Computed values

crystal; system; theory; remark; result
scission of the hafnium–oxygen bond of Hf(OH)3-OTi(OH)3, a cluster model of doped or mixed HfO2, by H3PO4 in water; extra explicit H2O: 3, etchant: 1 mol/L, path: alternative to lowest found, mechanism: metal binds incoming group first; ωB97M-V/SMD//B3LYP-D4; "this method missed its lab check; the metal has fewer neighbors than in many solids, so may react far more easily than its film; the metal may hold too few waters; ωB97M-V's barriers on metals are below measured ones; forms with a further bridge, which can be much lower, were left out"; activation free energy at 25 °C (largest rise from the reactants or any earlier minimum) 68.9 kJ mol⁻¹
In-Ga-Zn oxide (amorphous, 3:1:1 metal atomic ratio); "In atom (bonded to 5 O; 2.62 Å from the defect) at interstitial H (charge -1; as a hydroxyl; nearest metals Zn at 2.5 Å, In at 2.6 Å, In at 2.6 Å, Ga at 2.6 Å and In at 2.9 Å)"; DFT (r2SCAN); "such values missed their lab check, which had only other elements; a learned potential made the glass; metals trap two of the electrons, and in HSE06 such forms are almost never as stable as charge +1; includes a lasting rearrangement of the glass"; "¹¹⁵In quadrupolar coupling constant C_Q -345 MHz; EFG tensor asymmetry 0.29"
In-Ga-Zn oxide (amorphous, 1:1:2 metal atomic ratio); "Zn atom (bonded to 4 O; 3.39 Å from the defect) at interstitial H (charge -1; as a hydroxyl; nearest metals Zn at 2.5 Å, Zn at 2.5 Å, Zn at 2.7 Å, Ga at 2.8 Å and In at 3.1 Å)"; DFT (r2SCAN); "not checked against measurements; a learned potential made the glass; it may ionize in a larger cell; metals trap two of the electrons, and in HSE06 such forms are almost never as stable as charge +1; includes a lasting rearrangement of the glass; without the cell's charged background, about 0.2 eV higher per unit of positive charge; with the core hole its sign may differ"; "Zn 1s BE shift (initial state only) vs. mean Zn BE of the defect-free film -0.22 eV; initial-state Zn 1s core-level binding energy shift relative to the same atom in the defect-free structure -0.34 eV"
initially bare Si(100), with buckled dimers (p(2×2)), after adding 13.5 F per nm²; one impact of a neutral 25 eV Ne atom, incident along the normal, aimed at a point 0.1 Å from the highest Si atom, on a line that passes 1.30 Å from F 0.8 Å above the top and 1.50 Å from F 0.6 Å above the top, slab at 0 K; RPBE on r²SCAN geometries; "not checked against measurements; one trajectory, not a mean"; residual energy change ΔE (relaxed slab and departed species at rest minus unperturbed slab and free projectile) 2.97 eV